Li2SiF6 (P321), conduction electrons
functional: HSE06+SOC
Seebeck coefficient at 600 K and a carrier concentration of 1e+18 cm⁻³: -530 μV K⁻¹
Seebeck coefficient at 600 K and a carrier concentration of 1e+19 cm⁻³: -334 μV K⁻¹
Seebeck coefficient at 600 K and a carrier concentration of 1e+20 cm⁻³: -153 μV K⁻¹

PtSi3P2 (P1)
functional: r2SCAN
remark: signs depend on the cell's orientation
piezoelectric coefficient d11: 0.0 pC/N
piezoelectric coefficient d12: -0.1 pC/N
piezoelectric coefficient d13: 0.2 pC/N
piezoelectric coefficient d14: -0.2 pC/N
piezoelectric coefficient d15: 0.3 pC/N
piezoelectric coefficient d16: -1.2 pC/N

ZnInAlS4 (I-4)
functional: r2SCAN
remark: signs depend on the cell's orientation
ionic contribution to the electro-optic coefficient r41: -0.67 pm/V
ionic contribution to the electro-optic coefficient r63: -0.43 pm/V
ionic contribution to the electro-optic coefficient r51: 0.08 pm/V
ionic contribution to the electro-optic coefficient r13: 0.16 pm/V

Ba6PtS5 (C2/m), at a temperature of 300 K
functional: r2SCAN+rVV10
force from third-order IFCs as % of that from second-order IFCs at classical thermal displacements: 20
Γ_4ph as a percentage of Γ_total for heat-carrying phonons: 6